gaseous SiHMe, name: hydrido(methyl)silicon; PBE0-D3(BJ)//ωB97X-D3(BJ) (remark: not checked against measurements); vertical ionization energy: 8.57 eV; ionization energy (adiabatic): 8.16 eV; E(neutral) − E(anion) with both at the neutral equilibrium geometry: 0.76 eV; anion VDE: 0.88 eV
gaseous CF3I, name: trifluoroiodomethane; PBE0-D3(BJ)//ωB97X-D3(BJ); vertical ionization energy: 10.41 eV; ionization energy (adiabatic): 10.10 eV